## Si2GeSn (space group Fmm2), (010) face, 19.4 Å film, hydrogen-capped
HSE06 results
ionization energy: 4.52 eV

## Zn2Ag2TeO6 (space group C2/m), (010) face, 9.2 Å film
N12-SX results
ionization energy: 5.74 eV

## Pd2SeS3 (space group P2_1), (100) face, 17.3 Å film
r2SCAN+rVV10 results
ionization energy: 4.87 eV

## KNaGe2As2 (space group P3m1), (11-20) surface, 3.8 Å film
HSE03 results
ionization energy: 3.43 eV